## α-quartz SiO2 [P3_221, #154], pair made of C on the O site and Ge on the Si site, charge -1, spin 1/2, about C1 symmetry, nucleus: Ge with 3 O at 1.78 Å and 1 C at 1.82 Å, part of the defect, 1.82 Å from the atom with the most spin
r2SCAN on HSE06 geometries results
quadrupole coupling eQVzz/h of ⁷³Ge: 72.9 MHz
net spin on the atom (in its Voronoi cell): 0.031 electrons

## rutile GeO2 [P4_2/mnm, #136], Ge monovacancy, charge -3, spin 1/2, about C1 symmetry, nucleus: Ge with 6 O at 1.76 to 1.98 Å, 4.33 Å from the atom with the most spin
PBEsol on HSE06 geometries results
quadrupole coupling eQVzz/h of ⁷³Ge: 23.2 MHz
net spin on the atom (in its Voronoi cell): -0.001 electrons

## monoclinic ZrO2 [P21/c], Ge on Zr's site, charge -1, spin 1/2, about C1 symmetry, nucleus: Ge with 3 O at 1.84 to 1.87 Å, part of the defect and with the most spin
r2SCAN on HSE06 geometries results
remark: this charge is never the stable one
quadrupole coupling eQVzz/h of ⁷³Ge: 31.7 MHz
net spin on the atom (in its Voronoi cell): 0.477 electrons

## α-Al2O3 [R-3c, #167], pair made of Ge on the Al site and an Al monovacancy, charge +1, spin 3/2, about C3 symmetry, nucleus: Ge with 6 O at 1.86 to 1.94 Å, part of the defect, 3.82 Å from the atom with the most spin
DD-PBE0 on HSE06 geometries results
remark: a state with opposed spins is lower; the ground state is unsure
quadrupole coupling eQVzz/h of ⁷³Ge: -6.37 MHz
net spin on the atom (in its Voronoi cell): 0.000 electrons

## wurtzite GaN [P63mc], Ge on N's site, charge +1, spin 1, about C3v symmetry, nucleus: Ge with 4 Ga at 2.26 to 2.35 Å, part of the defect and with the most spin
r2SCAN on HSE06 geometries results
quadrupole coupling eQVzz/h of ⁷³Ge: 119 MHz
net spin on the atom (in its Voronoi cell): 0.776 electrons

## β-Si3N4 [P63/m], Ge on Si's site next to a vacancy of Si, charge -1, spin 1/2, about C1 symmetry, nucleus: Ge with 4 N at 1.80 to 1.87 Å, part of the defect, 3.73 Å from the atom with the most spin
DFT-HSE06 results
quadrupole coupling eQVzz/h of ⁷³Ge: -42.9 MHz
field-gradient asymmetry η: 0.59
net spin on the atom (in its Voronoi cell): 0.000 electrons

## 4H-SiC, pair made of Ge on the Si site and a C monovacancy, 4H polytype, charge -1, spin 1/2, on the hexagonal site of C and the hexagonal site of Si, about C1 symmetry, nucleus: Ge with 3 C at 1.99 to 2.02 Å, part of the defect, 2.97 Å from the atom with the most spin
DD-PBE0 on HSE06 geometries results
quadrupole coupling eQVzz/h of ⁷³Ge: 41.2 MHz
net spin on the atom (in its Voronoi cell): 0.083 electrons

## AlN, Ge on the Al site, charge 0, spin 1/2, about Cs symmetry, nucleus: Ge with 4 N at 1.97 to 2.00 Å, part of the defect and with the most spin
DD-PBE0 on HSE06 geometries results
remark: this charge is never the stable one
quadrupole coupling eQVzz/h of ⁷³Ge: 17.1 MHz
net spin on the atom (in its Voronoi cell): 0.272 electrons

## bixbyite In2O3 [Ia-3, #206], pair made of Ge on the In site and N on the O site, charge +1, spin 1/2, on the In site with 6 O at a mean 2.18 Å, about C1 symmetry, nucleus: Ge with 5 O at 1.93 to 1.99 Å and 1 N at 1.96 Å, part of the defect, 1.96 Å from the atom with the most spin
DD-PBE0 on HSE06 geometries results
remark: this charge is never the stable one
quadrupole coupling eQVzz/h of ⁷³Ge: 31.3 MHz
net spin on the atom (in its Voronoi cell): -0.009 electrons